When an O atom (bonded to 1 In, 1 Ga and 1 Zn; to 1 In, 2 Ga and 1 Zn without the defect; 1.85 Å from the defect) at interstitial H (charge +1; as a hydroxyl; nearest metals Ga at 2.3 Å, Ga at 2.7 Å, In at 2.8 Å, Zn at 2.9 Å and In at 3.0 Å) in amorphous InGaZnO4 (cooled at 3 K/ps) is calculated with LAK on r²SCAN geometries (remark: such values missed their lab check; a learned potential made the glass; includes a lasting rearrangement of the glass), the C_Q(¹⁷O) is -2.82 MHz.
When dissociative electron ionisation of an isolated CrO₂Cl₂ molecule into CrOCl₂⁺, atomic oxygen and 2 outgoing electrons is calculated with B2GP-PLYP-D3(BJ)//ωB97X-D3(BJ) (remark: not checked against measurements; the double hybrid and the other functionals disagree; spin-contaminated), the thermochemical reaction threshold ΔE(0 K) is 16.76 eV.
We ran r²SCAN+rVV10 on the reaction MoCl5 → MoCl4* + Cl* at a full inhibitor layer of (dimethylamino)trimethylsilane (bound by SiMe3(NMe2) → SiC5H14N* + ½ H2; 1.9 per nm²) on clean ruthenium (0001) surface (cell footprint 1.57 nm²) (remark: the inhibitors move aside, over an unknown barrier) and found that its QTAIM charge of the reacting Ru atom at the transition state is 0.08 e, its QTAIM charge of the reacting Mo atom at the transition state is 1.41 e and its QTAIM charge of the reacting Cl atom at the transition state is -0.54 e.
We ran LAK on r²SCAN geometries on an O atom (bonded to 3 In and 1 Zn; 2.82 Å from the defect) at an O vacancy holding one H (charge +1; as H on metal; the missing O was bonded to 2 In and 2 Zn; nearest metals Zn at 1.9 Å, In at 2.0 Å, In at 2.2 Å, Zn at 2.4 Å and Zn at 3.0 Å) in amorphous 5:1:6 indium-gallium-zinc oxide (remark: such values missed their lab check; a learned potential made the glass) and found that its C_Q(¹⁷O) is -2.14 MHz.
When the reaction Ti(CH3)Cl3(g) + 7/6 Si3H8(g) → TiSi2(s) + 3/2 SiCl2(g) + 25/6 H2(g) + CH4(g) is calculated with CCSD(T) with measured sublimation enthalpies and rev-vdW-DF2's formation energy of the solid, the enthalpy change of the reaction at 298 K is -0.01 eV.
When hydrolysis of GeH₂(SiH₃)–SiH₃ (a cluster mimicking SiGe) at the Ge–Si bond promoted by NH₃(aq) (reactants plus 3 explicit H2O, etchant conc. 1 M, direct non-adduct route) is calculated with ωB97M-V/SMD//B3LYP-D4 (remark: this method missed its lab check), the relative Gibbs energy of the pre-reactive complex (25 °C, separated reactants as zero) is 28.0 kJ/mol, the relative Gibbs energy ΔG of the intermediate (bond cleaved, incoming group bound to the central atom, 25 °C, separated reactants as zero) is 142.8 kJ/mol, the G(TS2) − G(separated reactants) for H transfer at 25 °C is 154.4 kJ/mol and the G_rel of the product complex (25 °C, reference: infinitely separated reactants) is 34.4 kJ/mol.
When an isolated W adatom at the B-type step (triangular microfacet) on Rh(111) is calculated with transition-state theory on RPBE with PBEsol's prefactor (remark: the same calculation in r2SCAN+rVV10 missed its lab check on barriers; the adatom is metastable, as it's lower once it enters or rearranges the surface), the hop frequency per pathway for crossing the descending step at 25 °C is 0.0012 s⁻¹, the hop frequency per pathway for crossing the descending step at 100 °C is 1.5 s⁻¹, the hop frequency per pathway for crossing the descending step at 250 °C is 5100 s⁻¹ and the hop frequency per pathway for crossing the descending step at 400 °C is 460000 s⁻¹.
When one impact of a neutral 25 eV Ar atom on chlorinated monoclinic HfO2(-111), with 2.3 terminal Cl and 6.9 bridging Cl per nm² (incident along the normal, aimed at a point 0.1 Å from the highest Hf atom, on a line that passes 0.10 Å from Hf at the top and 1.27 Å from O 1.5 Å below the top, slab at 0 K) is calculated with r²SCAN molecular dynamics (remark: one trajectory, not a mean), the kinetic energy of the remaining atoms at the end of the simulation (234 fs) is 5.58 eV, the end-of-run PE gain (after 234 fs) is 8.62 eV and the energy dissipated by the damping representing the surrounding solid by the end of the 234 fs run is 1.94 eV.
When an O-O dimer formed by self-trapped holes (peroxide, defect charge +2) in a-In₂O₃ is calculated with DD-PBE0 (remark: a learned potential made the glass; not checked against measurements, and a related check on crystals missed), the standard deviation of the (+2/0) charge transition level across sites at the top of the valence band is 0.06 eV and the inter-site SD of the +2/0 charge transition level (CTL) with respect to E_VBM, for sites at the top of the VB is 0.09 eV.
We ran scalar-relativistic r²SCAN on a two-atom system of uncharged Mo and Sb in free space (lowest state found, E_int/V_nn, with V_nn the nuclear repulsion energy) (remark: not checked against measurements) and found that its screening function at r = 0.8 Å is 0.0158, its screening function at r = 0.9 Å is 0.0111, its screening function at r = 1 Å is 0.00802, its screening function at r = 1.1 Å is 0.00587, its screening function at r = 1.2 Å is 0.00430 and its screening function at r = 1.3 Å is 0.00314.
When gaseous Ta(NMe2) (name: (dimethylamido)tantalum) is calculated with B2GP-PLYP-D3(BJ)//ωB97X-D3(BJ) (remark: the singlet is spin-contaminated, so the true gap is probably about twice this; spin-contaminated), the relative electronic energy of the singlet (triplet = 0) is 0.34 eV.
When iodoethane adsorbed on a-Al₂O₃ slab with 7.2 surface OH per nm² (at a gas pressure of 10 Pa, in a 1.11 nm² simulation cell) is calculated with transition-state theory on HSE06-D3(BJ)//r²SCAN+rVV10 (remark: not checked against measurements; one patch of a glass that a learned potential made; the slab has a lower form), the base-10 logarithm of the equilibrium fractional coverage of the intact adsorbate at 250 °C, without reactions is -5.8.
When adsorbed layer of Br atoms on Si-terminated Mo₃Si(110) (1.35 nm² of surface per periodic cell) is calculated with optB88-vdW//rev-vdW-DF2 (remark: not checked against measurements), the mean reaction energy per adsorbate for forming the adlayer from Br₂(g), at 0.7 nm⁻² is -1.71 eV, the mean reaction energy per adsorbate for forming the adlayer from Br₂(g), at 3.0 nm⁻² is -1.73 eV, the mean reaction energy per adsorbate for forming the adlayer from Br₂(g), at 4.4 nm⁻² is -1.74 eV, the mean reaction energy per adsorbate for forming the adlayer from Br₂(g), at 5.9 nm⁻² is -1.76 eV, the mean reaction energy per adsorbate for forming the adlayer from Br₂(g), at 7.4 nm⁻² is -1.66 eV and the mean reaction energy per adsorbate for forming the adlayer from Br₂(g), at 8.9 nm⁻² is -1.50 eV.
When the band of the symmetric C-H stretch of CH3 bonded to Si (3 modes per cell) at the reacting site after the step O-H* + SiMe3(NMe2) → O-SiMe3* + HNMe2 on 2×1-reconstructed (100) face of silicon with each row consisting of identically oriented OH–Si–Si–H dimers (cell covering 1.2 square nanometres) is calculated with rev-vdW-DF2 (remark: not checked against measurements; the product may have lower forms), the IR intensity per cell with the field normal to the surface is 3.2 km/mol.
We ran r²SCAN+rVV10 on the reaction O-SiH(NMe2)2* + O → O-SiH(NMe2)(NMeCH2)* + OH (hydrogen abstraction by a radical; following O-H* + SiH(NMe2)3 → O-SiH(NMe2)2* + HNMe2; the grafted Si is bonded to one O of the surface) on α-cristobalite SiO2(101) with 4.9 single silanols per nm² (1.63 nm² cell) (remark: not checked against measurements) and found that its energy of the separated products relative to the separated reactants is -0.62 eV and its reaction energy for the lowest-energy site found, between separated reactants and separated products is -0.67 eV.
When potassium replacing silicon (K_Si) in zinc-blende GeSi is calculated with r2SCAN meta-GGA, the Bader charge of the K atom in charge state +1 is 0.68 e, the Bader charge of the K atom in charge state 0 is 0.67 e and the Bader charge of the K atom in charge state -1 is 0.66 e.
We ran HSE06 (partly with r²SCAN force constants) + T-matrix and Boltzmann transport on Ti on Si's site in 4H-SiC in P63mc (4H polytype, quasi-cubic (k) Si site, neutral, 1e20 defects/cm³, averaged over directions) (remark: the same calculation in r2SCAN missed its lab check; from a small supercell, whose images affect the defect strongly) and found that its κ_L (300 K, defect mass perturbation only) is 351 W/(m K) and its κ_L (300 K, defect IFC perturbation only) is 308 W/(m K).
We ran r²SCAN+rVV10 on a Cl atom (bonded to Ta of the surface) of reacted SiMe3Cl (split into C3H9Si (on Ta) and Cl (on Ta)) on structurally distorted (100)-oriented cubic TaN with a bare surface (adsorbate coverage of 0.65 per nm²) (remark: the thin slab distorts; the surface is metastable, as it has a lower form; other products may be lower) and found that its length of the Cl-Ta bond to the substrate is 2.40 Å and its height z (z = 0 at the top heavy atom of the adsorbate-free surface) is 1.9 Å.
When an extra Li atom in borosilicate glass with four B to 15 Si (Fermi level at mid-gap) is calculated with r2SCAN meta-GGA (remark: not checked against measurements; the glass is a bond-switching model), the thermodynamically stable charge state is 1 e.
When the Au⁺ + H + 2e⁻ channel of gas-phase AuH electron ionization is calculated with PBE0-D3(BJ)//ωB97X-D3(BJ) (remark: not checked against measurements), the thermochemical reaction threshold ΔE(0 K) is 12.22 eV.
When the HCl* + O* → OH* + Cl* step on the Si-terminated (111) facet of NiSi₂ is calculated with r²SCAN+rVV10//rev-vdW-DF2 (remark: not checked against measurements), the energy of reaction with all species adsorbed separately is -2.48 eV.
When the gas-phase dissociation Si(allyl)Me3⁺ → Si(allyl)Me2 + CH3⁺ is calculated with ωB97M-V//ωB97X-D3(BJ) (remark: not checked against measurements), the E_diss at 0 K is 5.40 eV.
We ran transition-state theory on rev-vdW-DF2//r²SCAN+rVV10 on dicarbonyl(methylcyclopentadienyl)(nitrosyl)molybdenum adsorbed on a full inhibitor layer of acetylacetone (enol) (bound by Hacac → C5H7O2* + ½ H2; 3.3 per nm²), less one molecule per cell, on clean molybdenum (110) surface (cell footprint 1.54 nm²) (remark: not checked against measurements; with estimated vibrations) and found that its lg(k_des/s⁻¹), molecular desorption, T = 150 °C is 12.2.
When C6H5NH2 on clean Pd(111) (associative (non-dissociative) adsorption at 0.95 nm⁻²) is calculated with r²SCAN+rVV10, the surface deformation energy is 0.15 eV, the E_def(adsorbate) is 1.08 eV, the interaction energy between the deformed adsorbate and the deformed surface is -3.88 eV and the nonlocal vdW term of the adsorption energy is -0.78 eV.
When GaCl3 adsorbed on bare Cu(111) (coverage 1.14 per nm², reacted: split into GaCl (on Cu) and 2 × Cl (on Cu), 2 Ga-Cl bonds opened) is calculated with r²SCAN+rVV10, the QTAIM net charge on the adsorbate's original atoms is -0.89 e and the Δφ upon adsorption is 0.46 eV.
We ran r²SCAN+rVV10 on the reaction O-H* + O-HfCl3* → (O)2HfCl2* + HCl (later ligand exchange; following O-H* + HfCl4 → O-HfCl3* + HCl; the grafted Hf is bonded to one O and two OH of the surface) on hydroxylated hexagonal La₂O₃(0001) surface with 10.0 OH/nm² (cell cross-section 1.20 nm² parallel to the surface) (remark: the saddle may be that of another motion) and found that its ΔE_ZPE of activation is -0.14 eV.
We ran PBEsol ΔSCF on HSE06 geometries on a C atom (bonded to 1 O at 1.48 Å and 3 Si at 1.89 to 1.91 Å; 3.2 Å from the defect's centre; 0.8 Å into the 4H-SiC from the interface at the C face (000-1) of 4H-SiC) at a C dangling bond (backed by three Si) with added F (charge 0; at the interface at the C face (000-1) of 4H-SiC) in a stack of model 3 of a 4H-SiC slab with SiO₂-covered polar surfaces (remark: atoms' shifts narrowly missed their lab check; one small model of the interface) and found that its C 1s CLS vs. the same atom with the defect absent is 0.03 eV, its C 1s binding-energy shift excluding final-state screening, vs. the same atom with no defect is 0.04 eV and its final-state relaxation contribution to the C 1s BE shift vs. the same atom with no defect is -0.01 eV.
When LiTaO₃ in R3c (LiNbO₃-type phase, compressed in the [21̄1̄0] direction under uniaxial stress conditions) is calculated with r2SCAN meta-GGA, the ε_trans (⊥ load, ⊥ [011̄0]) at ε_axial = −0.8% is 0.2 %, the ε_trans (⊥ load, ⊥ [011̄0]) at ε_axial = −2% is 0.5 %, the ε_trans (⊥ load, ⊥ [011̄0]) at ε_axial = −4% is 1.1 %, the ε_trans (⊥ load, ⊥ [011̄0]) at ε_axial = −6% is 1.7 %, the ε_trans (⊥ load, ⊥ [011̄0]) at ε_axial = −8% is 2.2 % and the ε_trans (⊥ load, ⊥ [011̄0]) at ε_axial = −10% is 2.8 %.
When arsenic replacing cadmium (As_Cd) in wurtzite CdSe in P6₃mc is calculated with DD-RSH-CAM (remark: a charge may not be stable), the zero-phonon line energy E_ZPL for capture of an electron by the defect with charge +2 is 1.70 eV, the relaxation energy for electron capture in charge state +2 is 0.41 eV, the average phonon energy for electron capture in charge state +2 is 23 meV, the lower limit of the Huang-Rhys parameter for electron capture at q = +2 is 17.5, the classical barrier for nonradiative electron capture in the +2 charge state is 1.00 eV and the luminescence peak if a centre of charge +2 captures an electron radiatively is 1.28 eV.
We ran transition-state theory on ωB97M-V//r²SCAN+rVV10 on the reaction N-H* + AlCl3 → N-AlCl2* + HCl on a-Si₃N₄ slab terminated by NH₂ (4.3 nm⁻²) and NH (4.3 nm⁻²) (at a gas pressure of 10 Pa, in a 1.16 nm² simulation cell) (remark: r2SCAN+rVV10 missed its lab check on sticking probabilities; its edge-sharing tetrahedra may be unusually reactive; one patch of a glass that a learned potential made; the adsorbed by-product has given its proton to another atom; the slab has a lower form) and found that its log10(k_rev/s⁻¹) at 250 °C is 9.6.
We ran optB88-vdW//rev-vdW-DF2 on the reaction H2* → 2 H* on Al-terminated θ-CuAl2(001) precovered with 15.7 Al per nm² (1.46 nm² of surface per periodic cell) (remark: the same calculation in rev-vdW-DF2 missed its lab check on clean surfaces' barriers; the surface itself rearranges) and found that its reverse barrier referenced to the products adsorbed separately is 0.95 eV, its TS energy vs. gas-phase reactant is 0.71 eV and its ΔE_a,app (covered − clean), with gas-phase reference states is 0.09 eV.
When solid Ru(C5H4Me)(CO)2Cl (molecular crystal in the P21/c structure, primitive cell of 4 formula units) is calculated with PBE0-D4//rev-vdW-DF2 (remark: the same calculation in rev-vdW-DF2 missed its lab check on differences between like compounds), the sublimation energy at 0 K without ZPE is 97.9 kJ/mol, the enthalpy of sublimation at 298 K is 92.6 kJ/mol and the D4 dispersion contribution to the static sublimation energy is 76.3 kJ/mol.